Simulation summary

At the optB88-vdW//rev-vdW-DF2 level, the reaction MoCp2* + O* → Mo(cyclo[CCHCHCHCH])(Cp)* + OH* on Mo(321) (remark: the same calculation in rev-vdW-DF2 missed its lab check; the barrier may be far too high, as the path may not begin at the reactant's lowest pose) shows an activation barrier from the separately adsorbed reactants of 1.78 eV.
At the RPBE level, a lone Ir ad-atom on Cu(100) (unreacted on the surface) (remark: the same calculation in r2SCAN+rVV10 missed its lab check) shows a binding energy against the free atom (positive if bound) of 4.30 eV.